| Crystal | System | Method | Remark | QCC C_Q for Zn-67 [MHz] |
|---|---|---|---|---|
| InGaZnO4 in the amorphous state | Zn atom (bonded to 4 O; 3.62 Å from the defect) at interstitial H (charge -1; as a hydroxyl; nearest metals Ga at 2.2 Å, Zn at 2.3 Å, Ga at 2.7 Å, Ga at 2.7 Å and In at 3.0 Å) | HSE06 on r2SCAN geometries | such values missed their lab check; a learned potential made the glass; metals trap two of the electrons, and in HSE06 such forms are almost never as stable as charge +1 | 16.2 |